Q: What does r2SCAN meta-GGA give for triclinic CaBe₂(BO₃)₂ in P1̄, no. 2?
A: The volume is 9.5 Å³/atom.

Q: What does r2SCAN meta-GGA give for RbSbF6 in R-3?
A: The net magnetic moment is 0.00 μB/atom.

Task: estimate the r2SCAN+D4 result for beta-silver iodate (orbitals: Ag I O).
Answer: share of O p at the top of a free layer's filled states 47 %, share of Ag s at the bottom of a free layer's empty states 29 %, share of Ag d at the bottom of a free layer's empty states 5 %, share of I s at the bottom of a free layer's empty states 0.0 %, share of I p at the bottom of a free layer's empty states 29 % and share of O s at the bottom of a free layer's empty states 14 %

Q: What does HSE06 hybrid DFT give for skutterudite Sn₃Ir₂Se₃?
A: The calculated band gap is 1.09 eV.